DFT results

Within r2SCAN+rVV10 with HSE06 band edges, interstitial hydrogen (H_i) in ordered Cd0.5Zn0.5Te [P3m1] is found to have a zero-phonon transition energy for electron capture by the q = 0 defect of 1.10 eV and a Franck-Condon shift dFC for capture of an electron by a center of charge 0 of 1.26 eV.
A vacancy on the tungsten sublattice (V_W) in WLi4O5 [P-1] was studied in HSE06 hybrid DFT, where its (+2/+1) CTL above the VBM equals 0.75 eV, its (+2/+1) CTL below the CBM equals 4.31 eV, its (+1/0) CTL above the VBM equals 1.85 eV, its (+1/0) CTL below the CBM equals 3.21 eV, its (0/-1) CTL above the VBM equals 2.39 eV and its (0/-1) CTL below the CBM equals 2.67 eV.
Ga on Mg's site in MgGa2GeN4 [I-42m] was studied in r2SCAN with HSE06 band edges, where its (+1/0) CTL above the VBM equals 3.39 eV and its (+1/0) CTL below the CBM equals 0.03 eV.
Within r2SCAN meta-GGA, the (101) surface of InGaN2 [I-42d] (ending in half a plane of N over In, from the bulk band edges) is found to have an ionization potential (IP) of 5.6 eV.
The (10-11) surface plane of Al3Hf5N [P63/mcm] (outermost layer a half layer of HfAl, subsurface HfAl and Hf) was studied in r2SCAN meta-GGA, where its surface energy per unit area equals 2.1 J m-2.
Within r2SCAN with HSE06 band edges, Na on Sr's site in α-SrCN2 [Pnma] (remark: further charges may be stable) is found to have a luminescence band width at 300 K for capture of an electron by the defect with charge 0 of 0.57 eV.
Within HSE06 hybrid DFT, substitutional chlorine on the oxygen site complexed with substitutional tin on the zinc site (Cl_O–Sn_Zn) in B4 zinc(II) oxide is found to have a binding energy for Fermi level at the valence band maximum (positive means attraction) of -1.22 eV, a binding energy for Fermi level in the middle of the gap (positive means attraction) of -1.22 eV, a binding energy for Fermi level at the conduction band minimum (positive means attraction) of -0.42 eV and a binding energy for neutral pair from neutral constituents (positive means attraction) of -0.42 eV.
Within HSE06 hybrid DFT, substitutional nitrogen on the sulfur site (N_S) in hafnium trisulfide [P21/m] (reduced coordinates (0.62, 0.25, 0.83), position 2e) is found to have a (+1/0) CTL above the VBM of 0.17 eV, a (+1/0) CTL below the CBM of 1.80 eV, a (0/-1) CTL above the VBM of 1.25 eV and a (0/-1) CTL below the CBM of 0.72 eV.
The (010) surface plane of AuNi2Y2 [Cmmm] (outermost layer Y, subsurface Ni) was studied in r2SCAN meta-GGA, where its vacuum work function equals 2.8 eV.
Si on Zr's site next to Y on Zr's site in monoclinic ZrO2 [P21/c] was studied in r2SCAN meta-GGA (remark: some electrons of Si_Zr–Y_Zr(-3) may be the host's own), where its metastable (-2/-3) CTL above the VBM equals 4.42 eV.
Within DD-RSH-CAM, interstitial hydrogen (H_i) in Zn2HgSe3 [Cc] is found to have a (+1/0) CTL above the VBM of 1.88 eV and a (+1/0) CTL below the CBM of 0.00 eV.
Within r2SCAN meta-GGA, the (010) surface of AlIrO4 [Cmmm] (ending in O over AlIrO2) is found to have an on-site magnetic moment μ of the outermost Ir atoms of 0.67 μ_B.